First-principles data

1. Nb2FeMn [Fm-3m]: LDA (remark: without LO-TO splitting) ω_max(Γ) 240 cm⁻¹